DFT results

| formula | space group | system | functional | result |
|---|---|---|---|---|
| Ta₂O₃Br₃ | No. 38 | gap: G0W0, wavelength: 421, thickness: 500 | an independent-particle absorption spectrum (r2SCAN, shifted to G0W0's gap) | calculated energy of the absorption threshold above the fundamental gap 0.31 eV; index of refraction n for 421 nm light 2.03; birefringence Δn at 421 nm 0.266 |
| HfZnAl2 | P4/mmm | - | DFT-r2SCAN | signed spin polarisation of the current (majority +, minority −) 0.00 %; lowest plasma frequency ω_p along any direction 5.72 eV; ħω_p (largest principal component) 6.13 eV; ρλ product 14.4 10⁻¹⁶ Ω m²; best-axis ρλ product 13.4 10⁻¹⁶ Ω m²; resistivity–mean free path product along the least favorable axis 14.9 10⁻¹⁶ Ω m² |
| Ge₂AsSe₂ | No. 166 | - | r2SCAN+rVV10 | average volume per atom 23 Å³/atom |
| Zn4Ga3B3O13 | P-43n | - | DFT-r2SCAN | average volume per atom 11 Å³/atom |